formula & symmetry & system & functional & remark & surface energy σ [J/m^2] & experimental value \\
\hline
W2Mo5 & C2/m & (001) surface, 15.7 Å film & PBE & - & 3.2 & - \\
MnP-type palladium monogermanide & - & (001) surface plane, film thickness 12.7 Å & PET-OMAD-S (machine-learned potential) & - & 1.3 & - \\
AgCuO2 & C2/m, monoclinic & (010) surface plane, film thickness 7.1 Å & PBE & - & 1.4 & - \\
GeSc2Se2Te2 & Imm2 & (100) surface, 8.4 Å film & LDA & doubtful: it includes the strain energy of another functional's geometry & 0.4 & - \\
α-CdSO4 & Pmn21 & (100) surface, 9.9 Å film & MACE-MPA-0 (machine-learned potential) & - & 0.4 & - \\
tantalum nitride & P63/mmc, hexagonal & (10-10) surface plane, film thickness 7.5 Å & SevenNet-0 (machine-learned potential) & - & 1.4 & - \\
CaBi2 & Cmcm & (001) surface, 11.3 Å film & PBEsol & - & 0.6 & - \\
FeCo2 & P-3m1 & (0001) surface, 18.5 Å film & MEAM (force field) & - & 1.9 & - \\
bismuth oxyselenide & I4/mmm, tetragonal & (101) surface plane, film thickness 11.1 Å & PBEsol & - & 0.5 & - \\
ReCoB & Pnma, orthorhombic & (100) surface plane, film thickness 8.3 Å & r2SCAN & doubtful: it includes the strain energy of another functional's geometry & 3.6 & - \\
ZrPtSi & F-43m & (110) surface, 10.8 Å film & PET-OMat-S+D3(BJ) (machine-learned potential) & - & 2.4 & - \\
AlBN2 & Pmc21 & (010) surface, 15.1 Å film & PBEsol & doubtful: it includes the strain energy of another functional's geometry & 2.9 & - \\
AlBNSb & R3m, rhombohedral & (11-20) surface plane, film thickness 8.5 Å & PBEsol & - & 0.5 & - \\
KNaSe & Pnma, orthorhombic & (100) surface plane, film thickness 8.1 Å & MACE-MPA-0 (machine-learned potential) & - & 0.4 & - \\
WMoSi4 & C2/m, monoclinic & (100) surface plane, film thickness 3.9 Å & PBE & - & 2.3 & - \\
Na2SeO4 & Fddd & (010) surface, 12.9 Å film & vdW-DF-cx & doubtful: it includes the strain energy of another functional's geometry & 0.6 & - \\
WCu & Cmme, orthorhombic & (010) surface plane, film thickness 8.2 Å & EAM (force field) & - & 1.9 & - \\
MnFe & P4/mmm, tetragonal & (110) surface plane, film thickness 8.6 Å & PBE & doubtful: it includes the strain energy of another functional's geometry & 3.4 & - \\
LiNbO3-type ZnSnO3 & R3c & (11-20) surface, 8.0 Å film & LDA & doubtful: it includes the strain energy of another functional's geometry & 1.8 & - \\
orthorhombic lanthanum gallate & - & (001) surface plane, film thickness 8.3 Å & PBE+D3 & doubtful: it includes the strain energy of another functional's geometry & 1.4 & - \\
CdHgS2 & Pmn21, orthorhombic & (110) surface plane, film thickness 14.6 Å & SevenNet-0 (machine-learned potential) & - & 0.2 & - \\
orthorhombic ruthenium ditelluride & - & (010) surface plane, film thickness 6.4 Å & PBEsol & - & 1.1 & - \\
NaLiAl2Se4 & C2221, orthorhombic & (100) surface plane, film thickness 9.1 Å & r2SCAN+rVV10 & doubtful: it includes the strain energy of another functional's geometry & 1.1 & - \\
HfTa2C3 & P-3m1, trigonal & (10-10) surface plane, film thickness 8.3 Å & PET-OMat-S (machine-learned potential) & - & 3.4 & - \\
NaY2ScS4 & C2/m, monoclinic & (010) surface plane, film thickness 5.8 Å & PET-MAD-S 1.6 (machine-learned potential) & - & 1.1 & - \\
BeZnS2 & R3m, rhombohedral & (11-20) surface plane, film thickness 9.0 Å & PBEsol & - & 0.5 & - \\
HfZrC2 & R-3m, rhombohedral & (10-10) surface plane, film thickness 3.8 Å & PBEsol & - & 3.0 & - \\
AuAg & Pmmn, orthorhombic & (010) surface plane, film thickness 8.1 Å & revPBE & doubtful: it includes the strain energy of another functional's geometry & 0.6 & - \\
PtPdGe2 & Pmn21, orthorhombic & (010) surface plane, film thickness 11.4 Å & PET-OMat-S (machine-learned potential) & - & 1.2 & - \\
MnCoB4 & Pmm2, orthorhombic & (110) surface plane, film thickness 9.4 Å & PBE & doubtful: it includes the strain energy of another functional's geometry & 2.3 & - \\
bcc gold & - & (110) surface plane, film thickness 9.2 Å & PBE+rVV10L & doubtful: it includes the strain energy of another functional's geometry & 1.1 & Au (Fm-3m): mean surface energy 1.41 J/m² (at melting point, in vacuum, zero creep) \\
CoPdNi2 & C2/m, monoclinic & (010) surface plane, film thickness 3.9 Å & EAM (force field) & - & 2.0 & - \\